DFT results

crystal, case, method, remark, ¹⁷O C_Q [MHz]
amorphous InGaZnO4 with a low mass density of 5.24 g cm⁻³, "O atom (bonded to 2 In, 1 Ga and 1 Zn; 2.82 Å from the defect) at interstitial H (charge +1; as a hydroxyl; nearest metals Ga at 2.5 Å, Zn at 2.7 Å, In at 2.9 Å, Ga at 3.0 Å and In at 3.0 Å)", LAK on r2SCAN geometries, such values missed their lab check; a learned potential made the glass, 2.45